DFT results

Formula; Space group; System; Functional; Remark; Dopant segregation energy at the site closest to the fault plane, taken from the side of the polar fault with the lower dopant energy, negative values meaning segregation is favored [eV]; Dopant segregation energy at the most favorable site near the fault, taken from the side of the polar fault with the lower dopant energy, negative values meaning segregation is favored [eV]
GaSb; F-43m, cubic; C replacing Sb at the coherent twin interface with (111) twin plane, rotational twin, defect charge q = -1; r2SCAN meta-GGA; not checked against measurements; 0.064; 0.006